Calculated properties

Ba2Se3 (0 0 1) surface [P-1], 6.5 Å slab; DFT-LDA; E_vac − E_CBM: 2.57 eV